First-principles data

crystal & symmetry & functional & result \\
\hline
HfTa₂ & #139 & DFT-r2SCAN & volume 19.5 Å³/atom \\
film of orthorhombic MgGeN₂(010) on cubic AlP(110) & - & r2SCAN+rVV10 with HSE06 band edges & valence offset (film less substrate) -0.954 eV; conduction offset (film less substrate) 0.946 eV \\
cubic SrO(100) on a rhombohedral Ga₂O₃(01-12) substrate & - & r2SCAN+rVV10 & work of separation 2.37 J/m²; shortest distance across 2.04 Å; interface dipole -3.06 eV \\
Ca₅Ge₃/SiGe(001) Schottky contact & - & DFT-r2SCAN & interface energy 0.158 J/m² \\